Calculations on interstitial Al in ZnTe in F-43m with HSE (remark: this charge state isn't settled) yield a distance from the Al atom to its nearest neighbour, Zn (charge -1) of 2.50 Å.